First-principles data

Ni3Si in Pm-3m, #221, W incorporated on the Si sublattice (WSi) by PBEsol on r²SCAN geometries (remark: not checked against measurements) → solution energy (against bulk W and bulk Si) 1.80 eV
CuAl2 in I4/mcm, #140, Os incorporated on the Al sublattice (OsAl), rich limits from the elemental reference phases or the onset of spontaneous vacancy formation, neglecting secondary compound phases by RPBE on r²SCAN geometries (remark: not checked against measurements) → solution energy (Cu-rich, Os from bulk Os) 0.59 eV, solution energy (Al-rich, Os from bulk Os) 0.82 eV
MoN in Pnma, #62, Bi incorporated on the Mo sublattice (BiMo) by DFT (r2SCAN) (remark: not checked against measurements; the perfect host can distort, which makes this less sure) → solution energy (against bulk Bi and bulk Mo) 6.32 eV
TaB2 in P6/mmm, interstitial Ge by RPBE on r²SCAN geometries (remark: not checked against measurements; it pushes an atom of B off its site) → solution energy (against bulk Ge) 9.49 eV
an extra Mo atom in amorphous Hf2Si2O5N2, charge +5, Fermi level at mid-gap, mean over cells' lowest sites by PBEsol on r²SCAN geometries (remark: not checked against measurements; a learned potential made the glass) → solution energy (against bulk Mo) 4.73 eV, solution energy (against a free Mo atom) -2.39 eV
non-crystalline Ga2O3, one N2 molecule, lowest-energy interstitial site of one cell, centre 2.12 Å from the nearest pristine host atom, shortest contact with the host N···O 2.47 Å by r²SCAN on r²SCAN+rVV10 geometries (remark: not checked against measurements; a learned potential made the glass) → solution energy (from the free gas, negative if bound) 1.25 eV
amorphous TiSi2O6, one H2O molecule, at one cell's lowest site, centred 2.09 Å from the nearest atom of the undisturbed glass, closest contact H to O 1.61 Å by rev-vdW-DF2 on r²SCAN+rVV10 geometries (remark: not checked against measurements; a learned potential made the glass; bonds of the glass change) → solution energy (from the free gas, negative if bound) -1.38 eV
Ta2N in P-31m, interstitial Br, most stable site, Br next to 6 Ta and 3 N, host Ta/N displaced off the lattice sites, Br taken from Br2 gas by RPBE on rescaled r²SCAN geometries (remark: not checked against measurements; the lowest interstitial has a host atom off its site, which may take a high barrier to reach; in the undisturbed crystal it would dissolve less, bind to vacancies more strongly and perhaps move faster; the small cell strains the interstitial, raising its energy) → solution energy (without zero-point energy) 7.86 eV, solution energy (with zero-point energy from r2SCAN) 7.89 eV
Nb2N in P-31m, interstitial Mg by PBEsol on r²SCAN geometries (remark: not checked against measurements) → solution energy (against bulk Mg) 6.78 eV
amorphous GeS2, one NH3 molecule, at one cell's lowest site, centred 1.3 Å from the nearest atom of the undisturbed glass, closest contact N to Ge 1.98 Å by r²SCAN+rVV10 (remark: not checked against measurements; a learned potential made the glass) → solution energy (from the free gas, negative if bound) -1.10 eV, zero-point correction to the solution energy 0.13 eV
Ni2Al3 in P-3m1, #164, Na incorporated on the Ni sublattice (NaNi) by DFT (r2SCAN) (remark: not checked against measurements) → solution energy (against bulk Na and bulk Ni) 4.21 eV
P atom dissolved interstitially in amorphous W2C, initial guess: largest voids, structure relaxed, mean across sites by RPBE on r²SCAN geometries (remark: not checked against measurements; a learned potential made the glass; an estimate, as the glass settled further at some sites; the glass settled further at some sites) → solution energy (against bulk P) 0.20 eV
IrSi in Pnma, Mo on Ir's site, rich limits set by the pure elements or spontaneous vacancies, ignoring other compounds by RPBE on r²SCAN geometries (remark: not checked against measurements) → solution energy (Ir-rich, Mo from bulk Mo) 1.32 eV, solution energy (Si-rich, Mo from bulk Mo) -0.01 eV
Mo2C in Pbcn, #60, Ge incorporated on the C sublattice (GeC), rich limits from the elemental reference phases or the onset of spontaneous vacancy formation, neglecting secondary compound phases by DFT (r2SCAN) (remark: not checked against measurements) → solution energy (Mo-rich, Ge from bulk Ge) 3.79 eV, solution energy (C-rich, Ge from bulk Ge) 4.29 eV
B-doped silica glass with B/Si = 4/15 (simulated as Si30B8O72), one He atom, lowest-energy interstitial site of one cell, centre 3.21 Å from the nearest pristine host atom, shortest contact with the host He···O 3.21 Å by r²SCAN on r²SCAN+rVV10 geometries (remark: not checked against measurements; the glass is a bond-switching model) → solution energy (from the free gas, negative if bound) -0.01 eV
Ru2Al3 in I4/mmm, #139, one C atom captured by the Al monovacancy, most favorable of the nonequivalent Al sites, C surrounded by 4 Ru and 1 Al, counting the cost of creating the vacancy, C supplied by CH4 with H2 evolution, Al chemical potential from its elemental phase by PBEsol on rescaled r²SCAN geometries (remark: not checked against measurements) → solution energy (without zero-point energy) 3.80 eV, solution energy (with zero-point energy from r2SCAN) 3.24 eV